At the rev-vdW-DF2 level, Al(CH₃)F₂ adsorbed on the Al-terminated NiAl(100) surface (remark: this method missed its lab check) shows an adsorption energy (negative if bound) of -2.52 eV and a formation energy (against Al(s), CH4(g), HF(g) and H2(g)) of -4.57 eV. According to rev-vdW-DF2//r2SCAN+rVV10, Hf(NMe2)4 adsorbed on GaN(10-10), with one F on each top Ga and one H on each top N (molecularly adsorbed at 1.01 per nm²) (remark: not checked against measurements; at best metastable, as a reacted form is lower in r2SCAN+rVV10) has an adsorption energy (negative if bound) of -1.25 eV. At the rev-vdW-DF2//r2SCAN+rVV10 level, SiMe3Cl adsorbed on AlN(10-10), with one F on each top Al and one H on each top N (coverage 1.08 per nm², intact) (remark: not checked against measurements) shows an adsorption energy (negative if bound) of -0.50 eV. At the ωB97M-V//r2SCAN+rVV10 level, O₂ on fluorinated m-ZrO₂(001) (7.5 bridging F/nm²) (molecularly adsorbed at 0.93 per nm²) (remark: not checked against measurements) shows an adsorption energy (negative if bound) of -0.26 eV. According to rev-vdW-DF2//r2SCAN+rVV10, RuCp2 adsorbed on α-quartz SiO2(0001) with 9.7 F per nm² (molecularly adsorbed at 0.70 per nm²) (remark: not checked against measurements) has an adsorption energy (negative if bound) of -0.28 eV. According to rev-vdW-DF2, SiH4 adsorbed on Ni-terminated δ-Ni2Si(100) (axes b < a < c) precovered with 2.9 PF3 per nm² (1.05 nm² cell) (remark: this method missed its lab check on clean surfaces) has an adsorption energy (negative if bound) of -1.64 eV and a change in adsorption energy from the clean surface (positive if weaker) of 0.05 eV. According to rev-vdW-DF2//r2SCAN+rVV10, Ti(OiPr)4 adsorbed on fluorinated bixbyite In2O3(111), with 3.4 bridging F per nm² (molecularly adsorbed at 0.56 per nm²) (remark: not checked against measurements; a bond of the surface opens) has an adsorption energy (negative if bound) of -2.23 eV. According to r2SCAN+rVV10//rev-vdW-DF2, Si₂H₆(ads) on Si-terminated t-MoSi₂(112) (Cl precoverage = 8.1 nm⁻²) (cell cross-section 1.24 nm^2) (remark: the same calculation in rev-vdW-DF2 missed its lab check on clean surfaces; the surface itself rearranges; the layer has a lower arrangement that the search missed; may include a further rebuilding of the surface) has an adsorption energy (negative if bound) of -0.36 eV and a change in adsorption energy from the clean surface (positive if weaker) of 0.01 eV. At the optB88-vdW//rev-vdW-DF2 level, Al(N(CH3)2)3 adsorbed on Al/Sc-terminated Al3Sc(111) precovered with 2.5 (Cp) per nm² (2.03 nm² cell) (remark: the same calculation in rev-vdW-DF2 missed its lab check on clean surfaces; the surface itself rearranges) shows an adsorption energy (negative if bound) of -1.25 eV and a change in adsorption energy from the clean surface (positive if weaker) of 0.88 eV. At the HSE06-D3//r2SCAN+rVV10 level, OH adsorbed on GaAs(100)-(2×2), ending in As dimers with one H each (coverage 0.78 per nm², intact) (remark: not checked against measurements; at best metastable, as a reacted form is lower in r2SCAN+rVV10; a bond of the surface opens) shows an adsorption energy (negative if bound) of -2.07 eV. At the optB88-vdW//rev-vdW-DF2 level, AlI₃ adsorbed on the Al-terminated Ni₂Al₃(10-11) surface (remark: the same calculation in rev-vdW-DF2 missed its lab check; some starts fell apart, so it may be short-lived) shows an adsorption energy (negative if bound) of -3.01 eV and a formation energy (against Al(s), HI(g) and H2(g)) of -5.97 eV. At the ωB97M-V//r2SCAN+rVV10 level, HNMe2 adsorbed on Si(100)-(2×1), with one Br on each dimer atom (molecularly adsorbed at 0.85 per nm²) (remark: not checked against measurements) shows an adsorption energy (negative if bound) of -0.33 eV. According to ωB97M-V//r2SCAN+rVV10, EtSH adsorbed on hydroxylated MgO(111), with 13.1 bridging OH per nm² (coverage 1.09 per nm², intact) (remark: not checked against measurements) has an adsorption energy (negative if bound) of -0.44 eV. At the optB88-vdW//rev-vdW-DF2 level, adsorbed NH₃ on Ru(10-15) bearing 0.6 preadsorbed 4-isopropyltoluene (p-cymene) molecules per nm² (1.69 nm² cell, cymene: p-cymene) (remark: the same calculation in rev-vdW-DF2 missed its lab check on clean surfaces; the search may have missed a lower arrangement of the layer) shows an adsorption energy (negative if bound) of -1.21 eV. According to r2SCAN+rVV10, HNMe2 adsorbed on fluorinated wurtzite ZnO(0001), with 5.6 bridging F per nm² (molecularly adsorbed at 0.92 per nm²) (remark: not checked against measurements; the slab has an unscreened polarization field; a bond of the surface opens) has an adsorption energy (negative if bound) of -1.68 eV. At the r2SCAN+rVV10//rev-vdW-DF2 level, Mo((CH3)3CN)2Cl2 adsorbed on Mo(110) precovered with 6.8 Cl per nm² (cell cross-section 1.75 nm^2) (remark: the same calculation in rev-vdW-DF2 missed its lab check on clean surfaces; a ligand has nearly left the adsorbed molecule) shows an adsorption energy (negative if bound) of -2.38 eV. At the r2SCAN+rVV10//rev-vdW-DF2 level, the cyclo[CH₂CH₂CH₂CH₂CH₂CH₂] surface species on rhodium (100) (remark: the same calculation in rev-vdW-DF2 missed its lab check) shows an adsorption energy (negative if bound) of -0.93 eV and a formation energy (against CH4(g) and H2(g)) of 3.42 eV. According to r2SCAN+rVV10//rev-vdW-DF2, NH₃ on Cl/Ir(111) at an Cl precoverage of 7.8 atoms/nm² (cell cross-section 1.03 nm^2) (remark: the same calculation in rev-vdW-DF2 missed its lab check on clean surfaces; the layer rearranges into a higher form than its reference, and a lower one may exist; the search may have missed a lower arrangement of the layer) has an adsorption energy (negative if bound) of -1.78 eV and a change in adsorption energy from the clean surface (positive if weaker) of -0.31 eV. At the RPBE//rev-vdW-DF2 level, SiH3Cl adsorbed on Co/Si-terminated CoSi(100) precovered with 4.3 PF3 per nm² (1.17 nm² cell) (remark: the same calculation in rev-vdW-DF2 missed its lab check on clean surfaces; it may split as it lands) shows an adsorption energy (negative if bound) of 0.00 eV and a change in adsorption energy from the clean surface (positive if weaker) of 0.74 eV. At the ωB97M-V//r2SCAN+rVV10 level, HNMe2 adsorbed on bare rutile GeO2(110) (molecularly adsorbed at 0.93 per nm²) (remark: depends on the slab's thickness) shows an adsorption energy (negative if bound) of -2.43 eV. According to ωB97M-V//r2SCAN+rVV10, N2O adsorbed on aminated monoclinic HfO2(001), with 3.8 bridging NH2 and 3.8 bridging OH per nm² (coverage 0.95 per nm², intact) (remark: not checked against measurements; the surface is metastable, as it has a lower form) has an adsorption energy (negative if bound) of -0.42 eV. At the RPBE-D3//r2SCAN+rVV10 level, SiMe3(NHSiMe3) adsorbed on bare In0.5Ga0.5As(110) (molecularly adsorbed at 0.51 per nm²) (remark: the same calculation in r2SCAN+rVV10 missed its lab check; the alloy is an ordered stand-in) shows an adsorption energy (negative if bound) of -0.73 eV. At the r2SCAN+rVV10 level, CO on the bare gold (111) surface (molecularly adsorbed at 0.86 per nm²) (remark: this method missed its lab check; the real surface's reconstruction is left out) shows an adsorption energy (negative if bound) of -0.52 eV. According to HSE06-D3//r2SCAN+rVV10, CO adsorbed on bare zinc-blende ZnS(110) (coverage 0.82 per nm², intact) (remark: the same calculation in r2SCAN+rVV10 missed its lab check) has an adsorption energy (negative if bound) of -0.45 eV. At the optB88-vdW//rev-vdW-DF2 level, N-precovered (8.2 nm⁻²), Al-terminated θ-CuAl₂(001) with adsorbed HCN (cell cross-section 1.46 nm^2) (remark: the same calculation in rev-vdW-DF2 missed its lab check on clean surfaces; the surface itself rearranges; the layer rearranges into a higher form than its reference, and a lower one may exist; the layer has a lower arrangement that the search missed; the search may have missed a lower arrangement of the layer; may include a further rebuilding of the surface) shows an adsorption energy (negative if bound) of -2.43 eV and a change in adsorption energy from the clean surface (positive if weaker) of -0.59 eV. At the RPBE-D3//r2SCAN+rVV10 level, Zr(NMe2)4 adsorbed on a free monolayer of WSe2 (coverage 0.66 per nm², intact) (remark: not checked against measurements) shows an adsorption energy (negative if bound) of -0.91 eV. According to RPBE-D3//r2SCAN+rVV10, ZrCl4 adsorbed on bare GaSb(110) (coverage 0.63 per nm², intact) (remark: the same calculation in r2SCAN+rVV10 missed its lab check) has an adsorption energy (negative if bound) of -0.89 eV. According to r2SCAN+rVV10, CF₄ on the Ge(100)-(2×1):Cl surface, one Cl on every dimer atom (molecularly adsorbed at 0.78 per nm²) (remark: not checked against measurements) has an adsorption energy (negative if bound) of -0.15 eV. At the rev-vdW-DF2 level, [CH3][N]1[SiH]2[N]([CH3])[C]12[CH3] adsorbed on Ni/Si-terminated NiSi(010) (axes b < a < c) (remark: this method missed its lab check; a pose with a barely broken bond is lower; some starts fell apart, so it may be short-lived) shows an adsorption energy (negative if bound) of -3.26 eV and a formation energy (against CH4(g), NH3(g), SiH4(g) and H2(g)) of 2.11 eV. According to rev-vdW-DF2, CF₂ adsorbed on clean tetragonal W₂N(001) (β-Mo₂N type) (molecularly adsorbed at 0.68 per nm²) (remark: the same calculation in r2SCAN+rVV10 missed its lab check; the surface is metastable, as it has a lower form; at best metastable, as a reacted form is lower in r2SCAN+rVV10) has an adsorption energy (negative if bound) of -2.84 eV. At the r2SCAN+rVV10//rev-vdW-DF2 level, adsorbed Si₃H₈ on Si-terminated Mo₃Si(110) carrying 5.9 pre-adsorbed I per nm² (cell cross-section 1.35 nm^2) (remark: the same calculation in rev-vdW-DF2 missed its lab check on clean surfaces; it may split as it lands) shows an adsorption energy (negative if bound) of -0.39 eV. At the optB88-vdW//rev-vdW-DF2 level, Si₂H₆ on the Si-terminated (112) surface of tetragonal WSi₂ bearing 4.8 CH₃ species per nm² (cell cross-section 1.24 nm^2) (remark: the same calculation in rev-vdW-DF2 missed its lab check on clean surfaces) shows an adsorption energy (negative if bound) of -0.35 eV and a change in adsorption energy from the clean surface (positive if weaker) of 0.12 eV.